Zn replacing Si near the interface of an amorphous SiO2 layer on amorphous InGaZnO4, 1.0 Å into the amorphous SiO2 from interface 1, at a site bonded to 4 O by HISS (remark: one site in one model; includes a wider rearrangement of the stack; involves a charge at which the stack's own anions bond to each other; not converged with the cell's size; the same calculation in HSE06 missed its lab check) → +2/+1 trap level above the valence band edge of amorphous InGaZnO4 1.48 eV, +1/-2 trap level above the valence band edge of amorphous InGaZnO4 2.07 eV
Mg replacing Al near the interface of an amorphous Al2O3 layer on amorphous InGaZnO4, 0.5 Å into the amorphous Al2O3 from interface 2, at a site bonded to 4 O by HSE06 (remark: one site in one model; a metastable level; involves a charge at which the stack's own anions bond to each other; not converged with the cell's size; this method missed its lab check) → +1/0 trap level above the valence band edge of amorphous InGaZnO4 1.23 eV, thermodynamic transition level (+1/0), energy below the conduction band minimum of amorphous InGaZnO4 1.40 eV, +1/0 trap level above the valence band edge of amorphous Al2O3 1.08 eV, thermodynamic transition level (+1/0), energy below the conduction band minimum of amorphous Al2O3 4.36 eV